{"compound": "2H-tungsten diselenide", "system": "In_W, 1 in 8", "method": "PBE+D3(BJ)", "a [angstrom]": 3.341, "unit-cell parameter c [angstrom]": 12.70, "average bond length at the dopant site (6 nearest neighbors) [angstrom]": 2.671, "lattice volume change on a per-atom basis [%]": 3.217}